TiO2-II (Pbcn, no. 60), -2% uniaxial strain along [010] by SevenNet-0 (machine-learned potential) => energy relative to the unstrained cell 2.209 meV/atom, uniaxial stress, positive in tension -3.397 GPa
Cs2ClBr (C2/m), +1.6% biaxial strain in the (001) plane by PBEsol => energy relative to the unstrained cell 1.171 meV/atom, mean in-plane stress, positive in tension 0.339 GPa
TiSn3O8 (Immm, no. 71), -4.5% uniaxial strain along [100] by PBE => energy relative to the unstrained cell 25.10 meV/atom, uniaxial stress, positive in tension -15.02 GPa
In2SbBi (R3m, no. 160), -0.8% biaxial strain in the (0001) plane by PBEsol => energy relative to the unstrained cell 1.161 meV/atom, mean in-plane stress, positive in tension -0.638 GPa
ordered Cd0.5Zn0.5O (P3m1, no. 156), +1.5% biaxial strain in the (10-10) plane, other dimensions held by PBEsol => energy relative to the unstrained cell 4.762 meV/atom, mean in-plane stress, positive in tension 3.809 GPa
Fe2PtNi5 (P4/mmm), +1% uniaxial strain along [001], other dimensions held by PET-OMat-S (machine-learned potential) => energy relative to the unstrained cell 0.829 meV/atom, uniaxial stress, positive in tension 2.305 GPa
SnSiGe2 (P3m1), +2.4% uniaxial strain along [11-20], other dimensions held by r²SCAN => energy relative to the unstrained cell 5.527 meV/atom, uniaxial stress, positive in tension 2.847 GPa
TiMoS4 (P-6m2, no. 187), -1% uniaxial strain along [1-100] by GFN1-xTB (tight binding) (remark: doubtful: it relaxed to a cell whose proportions differ from the given one's by over 8%) => energy relative to the unstrained cell 0.637 meV/atom, uniaxial stress, positive in tension -1.219 GPa
ordered LiTa0.5Nb0.5O3 (I4mm, no. 107), -0.75% biaxial strain in the (001) plane by BLYP => energy relative to the unstrained cell 1.208 meV/atom, mean in-plane stress, positive in tension -1.754 GPa
Na2CaSnO4 (C2/m, no. 12), -0.8% biaxial strain in the (010) plane by PET-OMAD-S (machine-learned potential) => energy relative to the unstrained cell 0.863 meV/atom, mean in-plane stress, positive in tension -1.372 GPa
ordered Ta0.5Nb0.5Fe2In (R-3m, no. 166), +2.4% biaxial strain in the (0001) plane by revPBE => energy relative to the unstrained cell 18.68 meV/atom, mean in-plane stress, positive in tension 8.083 GPa
ZrNb7 (P2/m, no. 10), -2.25% biaxial strain in the (100) plane by SevenNet-0 (machine-learned potential) => energy relative to the unstrained cell 10.42 meV/atom, mean in-plane stress, positive in tension -4.415 GPa